DFT results

When Sn replacing As (site 4 of 4) in ordered In0.25Al0.75As (R3m, no. 160) (with 25% tin) is calculated with DFT (r2SCAN) (remark: doubtful), the total spin moment per cell is 0.306 μ_B and the largest atomic spin magnetic moment is 0.161 μ_B.
We ran DFT (LDA) on the (10-10) surface of NiFe (R-3m) (3.6 Å film) and found that its near-Fermi-level density of states (DOS, window half-width ≈ 0.2 eV) is 1.216 states/eV per atom, its spin polarization near the Fermi level is -70.21 % and its largest atomic spin magnetic moment is 2.953 μ_B.
We ran DFT (LDA) on the (111) surface of Fe3Ge (Pm-3m) (8.4 Å film) and found that its total magnetic moment per atom is 1.75 μB per atom.
When a 2D slab of BiSbSTe2 (R3m, no. 160) (1 layer thick) is calculated with PBEsol+D3 (remark: doubtful: it includes the strain energy of another functional's geometry), the enthalpy of formation is -0.17 eV per atom.
We ran DFT (PBEsol) on a neutral Ba vacancy (site 1 of 2) in BaI2 (P31m) (27-atom cell) and found that its total spin moment per cell is 2 μ_B and its largest atomic spin magnetic moment is 0.204 μ_B.
When a neutral S-site vacancy (site 2 of 3) in ordered Hf0.5Zr0.5S1.5Te0.5 (P3m1, no. 156) (24-atom simulation cell, with respect to the elemental phases) is calculated with PBE+D3(BJ), the defect formation energy is 4.01 eV.
We ran optB88-vdW on a 2D slab of ordered PtS0.5Se1.5 (Pm, no. 6) (1 layer thick) and found that its calculated minimum vertical band gap is 1.624 eV.
We ran rev-vdW-DF2 on Al replacing Ge in GeBi2Te4 (R-3m, no. 166) (1 out of 4) and found that its a is 4.353 Å, its unit-cell edge length c is 41.34 Å, its mean dopant–neighbour distance over the 6 closest atoms is 2.938 Å and its per-atom volume change ΔV/V0 is -0.617 %.
When Si replacing Sb in geversite (platinum diantimonide) (1 out of 32) is calculated with PET-MAD-S 1.6 (machine-learned potential), the substitution energy E_sub is 0.39 eV.
We ran DFT (r2SCAN) on a (100)-oriented surface of Hf3Ge2 (P4/mbm, no. 127) (7.1 Å thick layer) and found that its near-Fermi-level density of states (DOS, window half-width ≈ 0.2 eV) is 1.004 states/eV per atom.
We ran DFT (r2SCAN) on a (111)-oriented surface of CaF2-type cobalt disilicide (18.6 Å thick layer) and found that its vacuum work function is 5.25 eV. As measured, CoSi2 (Fm-3m) has a work function of 4.4 eV.
When a (11-20)-oriented slab of ordered Sc0.5In0.5N (film thickness ~7 Å) is calculated with DFT (r2SCAN), the calculated minimum vertical band gap is 1.826 eV.
We ran DFT (LDA) on a neutral Ge-site vacancy in ordered Ge0.5Si0.5O2 (Cmmm, no. 65) (+1.6% biaxial strain in the (001) plane ({001} in the parent tetragonal cell), 24-atom supercell) (remark: doubtful: the moment doesn't fit the electron count, so bands are partly filled on this k-mesh) and found that its total spin moment per cell is 3.029 μ_B and its largest atomic spin magnetic moment is 0.568 μ_B.
We ran PET-OMAD-S (machine-learned potential) on a (11-20)-oriented surface of ordered Cd0.5Zn0.5S (R3m, no. 160) (7.9 Å thick layer) and found that its γ_surf is 0.37 J m⁻².
We ran PBEsol+D3(BJ) on a (100)-oriented surface of Te5Se (P2, no. 3) (5.8 Å thick layer) and found that its ionization energy is 5.23 eV.
We ran DFT (PBEsol) on Fe2CoPd (P4/mmm) and found that its lowest Γ-point phonon frequency excluding acoustic modes (imaginary reported as negative) is 121.4 cm-1.
We ran WC on Ca substituting for Na in Cs2NaInF6 (Fm-3m) (1 in 4) (remark: doubtful: it includes the strain energy of another functional's geometry) and found that its substitution energy E_sub is -0.71 eV.
We ran r2SCAN+D3(BJ) on a 2D slab of ordered Hf0.4Zr0.6S2 (C2/m, no. 12) (2 layers thick) and found that its average nearest-neighbor distance ⟨dNN⟩ is 2.551 Å, its vertical distance between the top and bottom atoms is 8.774 Å and its average interlayer spacing is 5.875 Å.
When a neutral Pb-on-Si antisite in a sheet of Pb3SiC2 (24-atom cell) is calculated with DFT (PBEsol), the near-Fermi-level density of states (DOS, window half-width ≈ 0.4 eV) is 0.298 states/eV per atom.
We ran DFT (LDA) on a (111)-oriented surface of LuMg3 (Pm-3m, no. 221) (10.4 Å thick layer) and found that its vacuum work function is 3.74 eV.
We ran DFT (PBE) on a (10-10)-oriented surface of hexagonal cadmium(II) telluride (4.0 Å thick layer) and found that its ionization energy is 5.22 eV. When CdTe (F-43m) is measured, the ionisation energy is 5.7 eV.
We ran PET-OMat-S (machine-learned potential) on Bi replacing Si in ordered PtGe0.5Si0.5 (P2_1/m, no. 11) (1 out of 8) and found that its substitution energy E_sub is 1.76 eV.
When a (010)-oriented surface of NbTaVC3 (Imm2, no. 44) (8.7 Å thick layer) is calculated with DFT (PBEsol), the near-Fermi-level density of states (DOS, window half-width ≈ 0.2 eV) is 0.452 states/eV per atom.
When Fe3Mn (P4/mmm, no. 123) is calculated with DFT (PBEsol), the a is 3.964 Å, the unit-cell edge length c is 2.766 Å, the density is 8.500 g cm⁻³, the average nearest-neighbor distance ⟨dNN⟩ is 2.417 Å and the mean Fe–neighbor distance (8 nearest neighbors) is 2.417 Å.
When a (100)-oriented surface of ordered Hf0.8Zr0.2C (C2/m, no. 12) (9.4 Å thick layer) is calculated with DFT (PBEsol), the vacuum work function is 3.83 eV.
We ran HSE03 on ordered CuGa0.5In0.5O2 (P-3m1, no. 164) and found that its calculated widest band gap in the vicinity of the Fermi level is 1.659 eV and its calculated energy gap between occupied and unoccupied states is 1.659 eV.
When a 2D slab of BiSbS3 (Cm, no. 8) (1 layer thick) is calculated with MACE-MPA-0+D3(BJ) (machine-learned potential), the cleavage energy Ecl is 0.28 J m⁻².
We ran PET-OMAD-S (machine-learned potential) on a (110)-oriented surface of ordered Cd0.5Zn0.5Te (I-42d, no. 122) (8.9 Å thick layer) and found that its γ_surf is 0.28 J m⁻².
When the (110) surface of zinc-blende HgSe (F-43m) (8.8 Å film) is calculated with DFT (PBEsol), the average nearest-neighbor distance ⟨dNN⟩ is 2.593 Å, the slab thickness d between the centres of the outermost atoms is 6.952 Å and the minimum distance between any two atoms is 2.591 Å.
When ZnSnO3 (C2/m) is calculated with SCAN, the enthalpy of formation is -1.79 eV per atom.
We ran DFT (r2SCAN) on a (100)-oriented surface of cassiterite (tin(IV) oxide) (9.7 Å thick layer) and found that its calculated Eg is 2.22 eV. When SnO2 (P42/mnm) is measured, the band gap is 3.7 eV (n-type).
When a (001)-oriented surface of anhydrous sodium sulfate-V (9.3 Å thick layer) is calculated with DFT (PBEsol), the ionization energy is 6.98 eV.